DFT results

InSb3Se3Te3 (space group R3m, #160) by r2SCAN+rVV10 (remark: doubtful: it includes the strain energy of another functional's geometry) → ΔHf -0.25 eV atom⁻¹
Y2Re4SiGeC2 (space group Amm2, #38) by SCAN (remark: doubtful: it includes the strain energy of another functional's geometry) → ΔHf -0.46 eV atom⁻¹
GaBPSb (space group P3m1) by PET-MAD-S 1.6 (machine-learned potential) → ΔHf -0.11 eV atom⁻¹
AlZn (space group P4/mmm, #123) by LDA → ΔHf 0.09 eV atom⁻¹
In3AlGa2N6 (space group P31m, #157) by r²SCAN → ΔHf -0.44 eV atom⁻¹
ZrNbCSi (space group R3m, #160) by GGA-PBE → ΔHf -0.59 eV atom⁻¹
Sn2TiN2O (space group I4/mmm, #139) by SevenNet-l3i5 (machine-learned potential) → ΔHf -0.63 eV atom⁻¹
Sr2ZrHfO6 (space group Amm2, #38) by TPSS (remark: doubtful: it includes the strain energy of another functional's geometry) → ΔHf -3.38 eV atom⁻¹
SnZn3O4 (space group P3m1, #156) by r²SCAN (remark: doubtful: it includes the strain energy of another functional's geometry) → ΔHf -1.42 eV atom⁻¹
L10 NiCu (space group P4/mmm, #123) by revPBE (remark: doubtful: it includes the strain energy of another functional's geometry) → ΔHf 0.10 eV atom⁻¹
MnNiSb6 (space group C2/m, #12) by GGA-PBEsol → ΔHf -0.10 eV atom⁻¹
LaYGa2O6 (space group P4/mmm) by RPBE → ΔHf -2.32 eV atom⁻¹